Simulation summary

1. TaBr* dissociation to Ta* + Br* on Al-terminated Al3Ta(110) at a preadsorbed C density of 9.3 nm⁻², surface cell area 1.4 nm²: optB88-vdW//rev-vdW-DF2 (remark: the same calculation in rev-vdW-DF2 missed its lab check on clean surfaces' barriers; the surface itself rearranges; an adsorbed state may be short-lived; the layer has a lower arrangement that the search missed; the search may have missed a lower arrangement of the layer; may include a further rebuilding of the surface) intrinsic activation energy of the surface step, from the adsorbed reactant 1.39 eV
2. wurtzite GaN in P63mc, As on N's site next to interstitial N, net spin 1 μB at charge +2 and 0 μB at charge +1: HISS (remark: it has rearranged away from the named sites; one charge is never the lowest (negative U); the pair isn't bound at some charges; from an extrapolated curve; such barriers missed their lab check, and real ones can be far lower) ΔE_b for hole capture, q = +1 (classical, from potential energy curves along the configuration coordinate) 0.28 eV